Computed values

According to r²SCAN, an In atom (neighbours O at 2.08, 2.18, 2.19, 2.21 and 2.27 Å; H at 1.91 Å; nearest metal Ga at 3.11 Å; 1.91 Å from the defect) at an O vacancy holding two H (charge 0; as two H on metals; the missing O was bonded to 4 In; nearest metals In at 2.2 Å, In at 2.2 Å, In at 2.3 Å, In at 2.4 Å and Ga at 3.7 Å) in In-Ga-O in the amorphous phase (In:Ga at. ratio 2:1) (remark: such values missed their lab check, which had only other elements; a learned potential made the glass) has a quadrupole coupling constant C_Q of ¹¹⁵In of 141 MHz and an EFG tensor asymmetry of 0.16.